Calculated properties

* BiMnO(AsO4) in P-1, triclinic, (001) surface plane, a half-occupied layer of O termination above Mn, from the bulk band edges: r2SCAN+U IP 6.1 eV
* Y3CuGeS7 (10-10) in P6_3, hexagonal, a half-occupied layer of Cu termination above 2 S, from the bulk band edges: DFT-r2SCAN IP 5.7 eV
* Zn2Ge2AsP3 (11-1) in C2, monoclinic, ZnGeP2 termination above ZnGeAsP, from the bulk band edges: DFT-r2SCAN IP 5.3 eV
* YScS3 (100) in Pnma, orthorhombic, 2 S termination above Y, from the bulk band edges: DFT-HSE06 IP 6.4 eV
* Sr3MoN4 in C2/c, (001) surface, ending in Sr over N, from the bulk band edges: DFT-HSE06 IP 3.6 eV
* BiMnSnO6 in P42nm, (210) surface, ending in 4 O over O, BiMnSnO (out of BiMnSnO2) and 3 O, from the bulk band edges: DFT-r2SCAN IP 6.4 eV
* iron cobaltite (Co2FeO4) in Imma, orthorhombic, (001) surface plane, a half-occupied layer of Co termination above 2 O, from the bulk band edges: r2SCAN+U IP 4.8 eV
* monoclinic yttrium orthoniobate (11-1), O termination above Y, from the bulk band edges: DFT-HSE06 IP 6.7 eV
* CsCu2Sc3Te6 (010) in C2/m, monoclinic, CsCu2Sc3Te6 termination above CsCu2Sc3Te6, from the bulk band edges: DFT-HSE06 IP 4.5 eV
* Gd5Y3O12 (101) in I2_12_12_1, orthorhombic, YO3 termination above 2 Gd, from the bulk band edges: DFT-HSE06 IP 5.6 eV
* cubic hafnium(IV) oxide (211), O (out of HfO2) termination above HfO (out of HfO2) and HfO2, from the bulk band edges: DFT-HSE06 IP 8.3 eV
* Ba2MnO3 in C2/c, (010) surface, ending in half a plane of Mn4O2 over 2 O, from the bulk band edges: r2SCAN+U IP 3.2 eV
* Sn7GeO16 in Immm, (100) surface, ending in 4 O over Sn7GeO8, from the bulk band edges: DFT-r2SCAN IP 8.2 eV
* Ho2Cu(SO4)2(TeO3)2 (011) in P-1, triclinic, a half-occupied layer of O termination above a half-occupied layer of S2O2, O, a half-occupied layer of O and Ho, from the bulk band edges: DFT-HSE06 (remark: 4f levels left out) IP 10.2 eV
* weberite-type Ag2NiGaF7 (011), F termination above 2 F, Ni2Ga (out of AgNi2Ga) and 2 F, from the bulk band edges: r2SCAN+U IP 6.7 eV
* GeSbTe3 in R-3, (10-14) surface, ending in Te over Te, Sb and Ge, from the bulk band edges: DFT-HSE06 IP 4.9 eV
* SrAu2O4 in I41/a, (121) surface, ending in half a plane of Au over O, from the bulk band edges: DFT-r2SCAN IP 6.0 eV
* Sr4SnO6 in R-3c, (10-11) surface, ending in O over 2 Sr, from the bulk band edges: DFT-r2SCAN IP 4.0 eV
* dithallium triselenide (Tl2Se3) in C2/c, monoclinic, (001) surface plane, Se termination above Tl, from the bulk band edges: DFT-HSE06 IP 4.5 eV
* CuNi3O4 in Cmmm, (010) surface, ending in O over 2 Ni, from the bulk band edges: r2SCAN+U IP 4.5 eV
* Sr3Sn2O7 (110) in I4/mmm, tetragonal, a half-occupied layer of O termination above Sr3Sn2O3, from the bulk band edges: DFT-HSE06 IP 7.1 eV
* Ba2LaAlTe5 (010) in Cmc2_1, orthorhombic, LaTe termination above Te, from the bulk band edges: DFT-HSE06 IP 5.2 eV
* CoW2Cl10 in Cc, (001) surface, ending in 5 Cl over CoW2, from the bulk band edges: DFT-HSE06 IP 6.3 eV
* BaSrTi2O6 in P4/mmm, (100) surface, ending in Ti2O4 over BaSrO2, from the bulk band edges: DFT-HSE06 IP 7.5 eV